Computed values

formula	method	remark	Ni_Rh–V_Rh pair migration barrier along [001] [eV]	Ni_Rh–V_Rh pair migration barrier along [1-20] [eV]	migration energy of the Ni interstitial or interstitialcy along [001] [eV]	migration energy of the Ni interstitial or interstitialcy along [1-20] [eV]
nickel grain-boundary diffusion along the CSL Σ5 (210)[001] symmetric tilt boundary in face-centred cubic rhodium	RPBE	the same calculation in r2SCAN missed its lab check	1.13	1.38	1.18	1.72